First-principles data

Within HISS, Hf3NbRu2 [I-4m2] (remark: doubtful) is found to have an excess enthalpy over a mechanical mixture of P4/mmm Hf₂Ru and P4/mmm Nb₂Ru of 11.75 meV atom⁻¹.